Computed values

compound & system & theory & remark & d_min(H_ads-Ir_surf) [angstrom] \\
\hline
SiH2Cl2 adsorbed on Ir(111), with a quarter layer of O in fcc hollows (2×2) & coverage 0.98 per nm², intact & vdW-DF2 & at best metastable, as a reacted form is lower in r2SCAN+rVV10 & 1.96 \\